Simulation summary

threefold-coordinated Ga atom with one dangling bond and three N neighbours, near the interface between SiO2 and GaN(1-100), 0.7 Å into the GaN from interface 1, total charge 0, reaction: Ga• + H2 → Ga-H + H
functional: HSE06 hybrid DFT
remark: one path at one site in one model; a doubtful saddle; no saddle lies above both ends; not checked against measurements
relative energy of the transition state (zero: separated neutral dangling bond and H2 gas molecule): 1.43 eV

reaction of TiBr4 with CH3OH to form Ti(CH3O)Br3 and HBr in the gas phase
functional: r²SCAN-D4//ωB97X-D3(BJ)
remark: the same calculation in ωB97M-V missed its lab check on activation energies
enthalpy barrier at 298 K with respect to the free reactants on the singlet potential energy surface: 10.6 kJ mol⁻¹

Ga vacancy with 3 added H near the amorphous HfO2/amorphous InGa3Zn2O8 interface, at a depth of 3.0 Å in amorphous InGa3Zn2O8 from interface 1
functional: r2SCAN meta-GGA
remark: one site in one model; includes a wider rearrangement of the stack; not checked against measurements
passivation reaction energy at the midgap Fermi level of amorphous InGa3Zn2O8, chemical potential set by H2 molecules (negative if exothermic): -5.44 eV

iridium in Fm-3m, hop of a single Cr impurity into an adjacent Ir vacancy, 2.72 Å hop along (0, 0.5, 0.5) in fractional coordinates
functional: r²SCAN + a wind-force scattering model
remark: this method missed its lab check; the calculated sign isn't robust; its sign is often wrong in transition metals
electron-wind parameter K = ρZ_wind for I ∥ jump vector, counted negative when the wind drives the atom along the electron flow: 16 uOhm cm

SiGe (F-43m) with P on 0.926% of the Ge sites (2.2×10²⁰ cm⁻³), ordered alloy, periodic array of neutral dopants, at the undoped r2SCAN lattice, no spin-orbit coupling
functional: r2SCAN meta-GGA
remark: the same calculation in HSE06 missed its lab check
calculated Δ(E_C − E_V) on doping for the host-like band edges: -0.010 eV

quartz (silicon(IV) oxide) in P3_221, nearest-neighbor F(O)–Zr(Si) pair, charge +1, atom: O with 1 Si at 1.62 Å and 1 Zr at 1.90 Å, 1.9 Å from the defect
functional: r²SCAN ΔSCF
remark: such values missed their lab check
O 1s core-electron binding energy shift (ΔCEBE) relative to the pristine lattice: -0.11 eV
O 1s BE shift due to initial-state effects, relative to the perfect lattice: 0.64 eV
core-hole screening component of the oxygen 1s XPS chemical shift vs. the defect-free crystal: -0.75 eV

gaseous LaCl3(AsH3), name: (arsine)trichlorolanthanum
functional: ωB97M-V without VV10//ωB97X-D3(BJ)
permanent dipole moment (PDM): 0.92 D

(001) germanium with a nitrided GeO2 dielectric, model's only Ge atom bonded to three O and one H in the amorphous GeO2 in a stack
functional: PBEsol on HSE06 geometries
remark: atoms' shifts narrowly missed their lab check; one small model of the interface; includes this model's interface dipole
initial-state Ge 2p binding-energy shift (relative to the mean line inside the Ge): -0.14 eV

Si substituting for Co at the coincidence interface of Si-terminated CoSi2(111) with Ta-terminated WC-type TaN(0001), one antisite atom per 0.86 nm², matched at 7:12 surface cells, rotated by 10.9°, TaN strained by -2.2% and -2.2%
functional: r2SCAN meta-GGA
remark: not checked against measurements; an idealized interface, with no sites tried inside the TaN
impurity segregation energy at the most favourable site with respect to a substitutional lattice site in bulk CoSi2 (negative = exothermic): -0.36 eV

the gas-phase reaction Ni(Me-amd)2 + H2O → Ni(OH)(Me-amd) + HMe-amd, Me-amd: N,N'-dimethylacetamidinato
functional: CCSD(T)//PBE0-D3(BJ)
remark: not checked against measurements
enthalpy of reaction at 298 K: 100.8 kJ mol⁻¹

O_i in amorphous InGaZnO4 with a low mass density of 5.24 g/cm³, site hosting a peroxide (O₂²⁻) unit at defect charge 0, one O lying 2.18 and 2.21 Å from two In atoms, the other 1.96 Å from Ga and 2.22 Å from In
functional: DD-PBE0
remark: a learned potential made the glass; not checked against measurements, and a related check on crystals missed; a single hole may be bound too weakly; one site in one model; a lower form of another sort isn't counted
(1-/0) acceptor level below the conduction band: 1.26 eV
(2-/1-) double acceptor level below the conduction band: 2.45 eV
(1-/0) acceptor level above the valence band: 2.55 eV
(2-/1-) double acceptor level above the valence band: 1.36 eV

bond scission of adsorbed SiIN(CH3)2 that gives N(CH3)2* and SiI* on Si-terminated WSi2(112) with the tetragonal crystal structure
functional: rev-vdW-DF2
remark: this method missed its lab check
activation barrier relative to the adsorbed reactant: 0.08 eV

bare Ru(0001) slab, reaction RuCp2 → C10H9Ru* + H* (by C-H scission; RuCp2 = bis(cyclopentadienyl)ruthenium) at a full inhibitor layer of (dimethylamino)trimethylsilane (bound by SiMe3(NMe2) → SiC5H14N* + ½ H2; 1.9 per nm²), surface cell area 1.57 nm², p = 10 Pa
functional: transition-state theory on optB88-vdW//r²SCAN+rVV10
remark: not checked against measurements; an unconfirmed saddle; assumes that the H is carried off; the inhibitors move aside, over an unknown barrier; with estimated vibrations
log10(r_net / s⁻¹) per site at 150 °C, competing reactions neglected: 1.1
log10(r_net / s⁻¹) per site at 250 °C, competing reactions neglected: 0.8
log10(r_net / s⁻¹) per site at 350 °C, competing reactions neglected: 0.7

clean (100)-oriented TiN surface, reaction Si(nPr)Cl3 → Si(nPr)Cl2* + Cl* (Si(nPr)Cl3 = trichloro(propyl)silane), 1.16 nm² surface unit cell
functional: optB88-vdW//r²SCAN+rVV10
remark: r2SCAN+rVV10 missed its lab check on barriers
activation barrier from the adsorbed state: 0.15 eV
transition-state energy referenced to the reactants at infinite separation: -1.67 eV

AlAs, Bi substituting for Al
functional: r2SCAN meta-GGA
nearest-neighbour distance d_NN of Bi (neighbour: As), charge +2: 2.68 Å
displacement of Bi from the lattice site in charge state +2: 0.10 Å

amorphous indium gallium oxide with an atomic In:Ga ratio of 3:1, In atom (bonded to 5 O; to 6 O without the defect; 2.50 Å from the defect) at an O vacancy holding one H (charge +1; as H on metal; the missing O was bonded to 3 In and 1 Ga; nearest metals In at 2.1 Å, In at 2.4 Å, In at 2.5 Å, Ga at 3.2 Å and Ga at 3.4 Å)
functional: LAK on r²SCAN geometries
remark: such values missed their lab check, which had only other elements; a learned potential made the glass; includes a lasting rearrangement of the glass; the sign means little, as η is near 1
¹¹⁵In NQCC (C_Q): 286 MHz

the gas-phase dissociative ionization e⁻ + CF3NF2 → NF2CF2 + F⁺ + 2 e⁻, parent molecule: pentafluoromethylamine
functional: r²SCAN-D4//ωB97X-D3(BJ)
0 K thermochemical limit for the reaction: 22.75 eV

N2 adsorbed on a free monolayer of MoS2, with one top S in 16 missing, coverage 0.72 per nm², intact
functional: r²SCAN+rVV10
adsorbate charge state from Bader charge analysis (net charge, electron gain negative): -0.02 e
change in vacuum level on adsorption: -0.01 eV

wurtzite-type GaN with yttrium substituted on 16.7% of the cation sites, (0001) thin film under -2% biaxial strain, one quasirandom Ga40Y8N48 supercell
functional: DFT (PBEsol)
remark: the same calculation in r2SCAN+rVV10 missed its lab check
ε_∞ perpendicular to c: 6.17
ion-clamped dielectric constant parallel to c: 6.40

reaction VH3(g) + e⁻ → VH2(g) + H⁻(g)
functional: CCSD(T)//ωB97X-D3(BJ)
remark: not checked against measurements
0 K thermochemical limit for the reaction: 1.58 eV

TiCl4 adsorbed on amorphous HfO2 with 6.7 F per nm², coverage 0.84 per nm², intact
functional: r²SCAN+rVV10
remark: one small patch, and a learned potential made the glass; the surface is metastable, as it has a lower form; a bond of the surface opens
adsorbate charge state from Bader charge analysis (net charge, electron gain negative): -0.04 e
change in vacuum level on adsorption: 0.86 eV

As-for-Si substitution at an undercoordinated Si site (three Si–N back bonds, one dangling bond) near the interface in SiO2-capped Si3N4, at a depth of 2.0 Å in amorphous Si3N4 from interface 1
functional: HISS
remark: one site in one model; shallow levels aren't counted; the defect moves or rebonds away from this site
stable charge state q at E_F = E_V (amorphous Si3N4): 0.00 e
charge state of lowest formation energy at the conduction band minimum of amorphous Si3N4: -2 e

wurtzite AlN with Gd on 33.3% of the cation sites, (0001) film at -1% biaxial strain, one quasi-random Al32Gd16N48 cell, single domain
functional: r²SCAN+rVV10
remark: not checked against measurements
piezoelectric coefficient e33: 1.58 C/m2
piezoelectric coefficient e31: -0.83 C/m2
piezoelectric coefficient e15: -0.56 C/m2
effective piezoelectric stress coefficient e31,f of a clamped film: -1.61 C/m2

gas-phase reaction AlH2(SiH3) → AlH + SiH4
functional: transition-state theory on CCSD(T)//PBE0-D3(BJ)
remark: not checked against measurements
log10 of the high-pressure-limit rate constant in s⁻¹ at 200 °C: -7.8
log10 of the high-pressure-limit rate constant in s⁻¹ at 300 °C: -4.3
log10 of the high-pressure-limit rate constant in s⁻¹ at 400 °C: -1.8

aqueous cleavage of the Si-N bond of Si(NHSiH3)3-NH2 (a cluster model of silicon nitride) by H2O2 (keeping its O-O bond), 3 extra explicit H2O, [etchant] = 1 M, associative pathway
functional: LC-ωPBE-D3(BJ)/SMD//B3LYP-D4
remark: this method missed its lab check
Gibbs free energy of association of the separated reactants into the reactant complex at 25 °C: 23.9 kJ mol⁻¹
ΔG of TS1 for Si-O bond formation at 25 °C with respect to the separate reactants: 55.4 kJ mol⁻¹
G(adduct intermediate) − G(separated reactants) at 25 °C: 13.6 kJ mol⁻¹
Gibbs free energy of TS2 (Si–N bond cleavage) relative to the separated reactants at 25 °C: 25.2 kJ mol⁻¹
G(product complex) − G(separated reactants) at 25 °C: -18.2 kJ mol⁻¹

isolated Xe⁰–Re⁰ atom pair, energetically lowest electronic state obtained
functional: scalar-relativistic r²SCAN
HOMO eigenvalue at an interatomic distance of 0.9 Å: -4.23 eV
HOMO eigenvalue at an interatomic distance of 1 Å: -4.36 eV
HOMO eigenvalue at an interatomic distance of 1.1 Å: -4.33 eV
HOMO eigenvalue at an interatomic distance of 1.2 Å: -4.36 eV
HOMO eigenvalue at an interatomic distance of 1.3 Å: -4.87 eV
HOMO eigenvalue at an interatomic distance of 1.4 Å: -4.82 eV

isolated Sn⁰–Lu⁰ atom pair, energetically lowest electronic state obtained
functional: scalar-relativistic r²SCAN
HOMO eigenvalue at an interatomic distance of 0.4 Å: -4.48 eV
HOMO eigenvalue at an interatomic distance of 0.45 Å: -4.29 eV
HOMO eigenvalue at an interatomic distance of 0.5 Å: -3.66 eV
HOMO eigenvalue at an interatomic distance of 0.6 Å: -3.62 eV
HOMO eigenvalue at an interatomic distance of 0.7 Å: -3.79 eV
HOMO eigenvalue at an interatomic distance of 0.8 Å: -4.12 eV

initially bare Al(110), after adsorbing 1.1 O per nm², removal of one surface atom as AlO(g), 0.90 nm² cell
functional: r²SCAN+rVV10
remark: not checked against measurements; an upper bound
lowest removal energy found among the sites, with any ligands supplied by the surface: 5.51 eV

isolated H⁰–P⁰ atom pair, CM-frame energies, classical scattering off the repulsive wall of the lowest electronic state found
functional: scalar-relativistic ωB97M-V
remark: not checked against measurements
elastic momentum-transfer cross section Q_m at 100 eV: 0.728 Å²
elastic momentum-transfer cross section Q_m at 300 eV: 0.268 Å²
elastic momentum-transfer cross section Q_m at 1000 eV: 0.0736 Å²
elastic momentum-transfer cross section Q_m at 3000 eV: 0.0186 Å²

HfZrO4 in Pc, vacancy of Hf next to interstitial H, polar orthorhombic phase, Hf and Zr in alternate (001) planes, charge -3, C1 symmetry, local vibrational mode: the 2nd highest of 2, a bend or wag of H across its bond to O
functional: HSE06 at r²SCAN's lattice
harm. freq.: 863 cm⁻¹

gas-phase reaction HfCl4 + SiH(NH2)3 → HfHCl3 + SiCl(NH2)3, second reactant: a molecular model of a hydride on nitride; surface modeled: silicon nitride
functional: PW6B95-D3(BJ)//ωB97X-D3(BJ)
remark: not checked against measurements; the saddle lies below the separated products; another of the model's groups binds in the highest saddle, which may lie too low; a lower saddle may exist
enthalpy barrier at 298 K with respect to the free reactants on the singlet potential energy surface: -7.1 kJ mol⁻¹

clean TiN(100) vs. amorphous Si3N4 (4.3 NH2/nm², 4.3 NH/nm²), initial uptake of (benzene)(1,3-cyclohexadiene)ruthenium after the inhibitor bis(dimethylamino)dimethylsilane (100 Pa; a layer with a one-molecule gap in each cell wherever it stays), gas-phase precursor at a pressure of 10 Pa
functional: transition-state theory on optB88-vdW//r²SCAN+rVV10 (no better than guessing on published processes)
remark: r2SCAN+rVV10 missed its lab check on sticking probabilities; first steps on ideal surfaces, not a film's selectivity; one patch of a glass that a learned potential made; the limits are for a further step that takes 1 s or no time; the slab has a lower form; this approach missed its lab check on selectivity; uptake on Si3N4 may be too low; uptake on TiN(100) is rough
lower limit of log10 of the uptake rate on TiN(100) over that on Si3N4 at 150 °C: 11.7
lower limit of log10 of the uptake rate on TiN(100) over that on Si3N4 at 250 °C: 10.0
lower limit of log10 of the uptake rate on TiN(100) over that on Si3N4 at 350 °C: 9.5
upper bound of the log10 uptake-rate ratio of TiN(100) to Si3N4 at 150 °C: 17.1
upper bound of the log10 uptake-rate ratio of TiN(100) to Si3N4 at 250 °C: 17.2
upper bound of the log10 uptake-rate ratio of TiN(100) to Si3N4 at 350 °C: 16.9